Q: What does r2SCAN-D4/SMD//B3LYP-D4 give for the aqueous reaction CH3C(O)OOH + GeH2(SiH3)2 → CH3COOH + GeH(OH)(SiH3)2 (undissociated molecules at 1 mol/L in pure water, no explicit solvent) (remark: checked against only a few measurements)?
A: The change in Gibbs energy on reaction at 25 °C is -336.5 kJ mol⁻¹.

Q: What does ωB97M-V/SMD//B3LYP-D4 give for the aqueous reaction H8N4Si2 (SMILES N[Si]1(N)N[SiH2]N1) + H2O → Si(OH)(NH2)2(NHSiH2NH2) (un-ionized molecules at 1 M in pure water, without explicit solvation) (remark: checked against only a few measurements)?
A: The change in Gibbs energy on reaction at 25 °C is -87.9 kJ mol⁻¹ and the electronic energy difference ΔEel (products minus reactants) is -125.0 kJ mol⁻¹.

Task: estimate the LC-ωPBE-D3(BJ)/SMD//B3LYP-D4 result for the reaction HF + SiF(OH)2(OSiF3) → SiF4 + SiF(OH)3 in aqueous solution (un-ionized molecules at 1 M in pure water, without explicit solvation) (remark: checked against only a few measurements; the continuum hydrates HF too weakly).
Answer: change in Gibbs energy on reaction at 25 °C -12.2 kJ mol⁻¹

Q: What does r2SCAN-D4/SMD//B3LYP-D4 give for the aqueous reaction HF + GeHF2(GeH3) → GeHF3 + GeH4 (undissociated molecules at 1 mol/L in pure water, no explicit solvent) (remark: checked against only a few measurements; the continuum hydrates HF too weakly)?
A: The change in Gibbs energy on reaction at 25 °C is -31.0 kJ mol⁻¹.

Task: estimate the ωB97M-V/C-PCM//B3LYP-D4 result for the aqueous reaction HF + [B(OH)3(OSiH3)]⁻ → [BF(OH)3]⁻ + SiH3(OH) (undissociated molecules at 1 mol/L in pure water, no explicit solvent) (remark: ωB97M-V favors borates' fluorination far too much, to judge by measurements; continuum solvation is poor at so high a charge).
Answer: change in Gibbs energy on reaction at 25 °C -48.6 kJ mol⁻¹

Q: What does ωB97M-V/C-PCM//B3LYP-D4 give for the aqueous reaction Si(NH2)4 + H2O2 → NH3 + Si(NH2)3(OOH) (undissociated molecules at 1 mol/L in pure water, no explicit solvent) (remark: checked against only a few measurements)?
A: The change in Gibbs energy on reaction at 25 °C is -40.2 kJ mol⁻¹.

Q: What does ωB97M-V/C-PCM//B3LYP-D4 give for the reaction HBr + Al(OH)2(SbH2)(H2O) → AlBr(OH)2(H2O) + SbH3 in aqueous solution (un-ionized molecules at 1 M in pure water, without explicit solvation) (remark: checked against only a few measurements)?
A: The change in Gibbs energy on reaction at 25 °C is -118.3 kJ mol⁻¹.

Q: What does PBE0-D3(BJ)/SMD//B3LYP-D4 give for the reaction H2O2 + Si(OH)3(SnH3) → H2O + Si(OH)3(OSnH3) in aqueous solution (un-ionized molecules at 1 M in pure water, without explicit solvation) (remark: checked against only a few measurements)?
A: The change in Gibbs energy on reaction at 25 °C is -447.5 kJ mol⁻¹.